| crystal | symmetry | case | functional | remark | defect formation energy [eV] |
|---|---|---|---|---|---|
| Ga$_{8}$Te$_{3}$Se$_{4}$S | Pm, monoclinic | neutral tellurium-site vacancy ($\mathrm{V_{Te}}$) (site 1 of 3), 32-atom host supercell, chemical potentials taken from the elemental phases | PET-OMAD-S+D3(BJ) (machine-learned potential) | - | 2.20 |
| VNiGa | P6$_{3}$/mmc, hexagonal | neutral gallium-on-nickel antisite ($\mathrm{Ga_{Ni}}$), 36-atom host supercell, chemical potentials taken from the elemental phases | HSE06 | doubtful: it includes the strain energy of another functional's geometry | 0.53 |
| NiCu2Al2 | R3m | neutral Al vacancy (next to 6 Al and 6 Cu), 35-atom cell, from the pure elements | PBEsol | - | 0.81 |
| NaHF2 | Pnnm | neutral H vacancy, 32-atom cell, from the pure elements | SevenNet-0 (machine-learned potential) | - | 2.93 |
| Ta2WCo9 | P4/mmm | neutral W vacancy, 48-atom cell, from the pure elements | PBEsol | - | 3.73 |
| Ga$_{8}$Se$_{3}$S$_{5}$ | P1, triclinic | neutral sulfur-on-selenium antisite ($\mathrm{S_{Se}}$) (site 1 of 3), 32-atom host supercell, chemical potentials taken from the elemental phases | PET-OMat-S+D3(BJ) (machine-learned potential) | - | -0.39 |
| Pb$_{3}$SnS$_{4}$ | Amm2, orthorhombic | neutral tin-on-sulfur antisite ($\mathrm{Sn_{S}}$) (next to 5 Pb), 24-atom host supercell, chemical potentials taken from the elemental phases | MACE-MPA-0 (machine-learned potential) | doubtful: it includes the strain energy of another functional's geometry | 2.42 |
| SrBeAsH | P4/nmm, tetragonal | neutral arsenic-on-beryllium antisite ($\mathrm{As_{Be}}$), 32-atom host supercell, chemical potentials taken from the elemental phases | PBEsol | - | 2.97 |
| BiSeBr | - | neutral Se vacancy in a sheet, 36-atom cell, from the pure elements | PBEsol | - | 1.84 |
| MgYHgTl | F$\bar{4}$3m, cubic | neutral thallium-on-yttrium antisite ($\mathrm{Tl_{Y}}$), 32-atom host supercell, chemical potentials taken from the elemental phases | MACE-MPA-0+D3(BJ) (machine-learned potential) | - | 1.74 |
| HfSnO4 | Pmmm | neutral Sn vacancy (site 2 of 2), 24-atom cell, from the pure elements | PBEsol | - | 12.35 |
| Zr$_{3}$TiN$_{4}$ | P$\bar{1}$, triclinic | neutral zirconium-on-titanium antisite ($\mathrm{Zr_{Ti}}$), 32-atom host supercell, chemical potentials taken from the elemental phases | BEEF-vdW | doubtful: it includes the strain energy of another functional's geometry | -0.13 |
| Hf$_{2}$TaNbC$_{4}$ | R$\bar{3}$m, rhombohedral | neutral hafnium-site vacancy ($\mathrm{V_{Hf}}$), 32-atom host supercell, chemical potentials taken from the elemental phases | r2SCAN | - | 6.50 |
| ZnPbTi$_{4}$N$_{2}$ | P$\bar{6}$m2, hexagonal | neutral nitrogen-site vacancy ($\mathrm{V_{N}}$), 32-atom host supercell, chemical potentials taken from the elemental phases | PET-MAD-S 1.6 (machine-learned potential) | doubtful: it includes the strain energy of another functional's geometry | 4.82 |
| KMnSbI6 | P312 | neutral Sb-on-I antisite, 27-atom cell, from the pure elements | r2SCAN | doubtful: it includes the strain energy of another functional's geometry | 2.85 |
| La$_{8}$RhGe$_{5}$ | I$\bar{4}$, tetragonal | neutral rhodium-on-lanthanum antisite ($\mathrm{Rh_{La}}$) (9-fold site), 28-atom host supercell, chemical potentials taken from the elemental phases | TM | doubtful: it includes the strain energy of another functional's geometry | 1.99 |
| SrSnS$_{3}$ | Cmcm, orthorhombic | neutral strontium interstitial ($\mathrm{Sr_{i}}$), 30-atom host supercell, chemical potentials taken from the elemental phases | PBEsol | - | -0.29 |
| TaPt$_{3}$Se$_{8}$ | P$\bar{3}$m1, trigonal | neutral platinum-on-selenium antisite ($\mathrm{Pt_{Se}}$) (site 1 of 4), 36-atom host supercell, chemical potentials taken from the elemental phases | r²SCAN+D3(BJ)-ATM | - | 1.73 |
| Zr$_{2}$PdNi$_{3}$Al$_{2}$ | P3m1, trigonal | neutral zirconium-site vacancy ($\mathrm{V_{Zr}}$) (next to 6 Al, 7 Ni and 1 Pd), 32-atom host supercell, chemical potentials taken from the elemental phases | r2SCAN | - | 4.54 |
| Mn$_{2}$TiCrTe$_{6}$ | R3, rhombohedral | neutral tellurium-site vacancy ($\mathrm{V_{Te}}$) (site 2 of 2), 30-atom host supercell, chemical potentials taken from the elemental phases | PBEsol | - | 2.22 |
| MgZrPdAg | F$\bar{4}$3m, cubic | neutral silver-on-zirconium antisite ($\mathrm{Ag_{Zr}}$), 32-atom host supercell, chemical potentials taken from the elemental phases | PBEsol | - | 0.85 |
| SrRuO$_{3}$ | C222$_{1}$, orthorhombic | neutral strontium-site vacancy ($\mathrm{V_{Sr}}$) (10-fold site), 40-atom host supercell, chemical potentials taken from the elemental phases | r2SCAN | - | 6.35 |
| CsBiSTe | R3m, rhombohedral | neutral sulfur-site vacancy ($\mathrm{V_{S}}$), 28-atom host supercell, chemical potentials taken from the elemental phases | PET-MAD-S 1.6+D3(BJ) (machine-learned potential) | - | 2.90 |
| SnZnO$_{2}$ | P$\bar{1}$, triclinic | neutral tin-site vacancy ($\mathrm{V_{Sn}}$) (4-fold site), 32-atom host supercell, chemical potentials taken from the elemental phases | r²SCAN+rVV10 | - | 2.04 |